DFT results

Within HSE06 with spin-orbit coupling where it matters, averaged at 300 K, Ti₃MnPb₄O₁₂ (I4mm) (carriers: holes) (remark: without spin-orbit coupling) is found to have an avg. mh* at the HSE06 level of 0.52 m_0.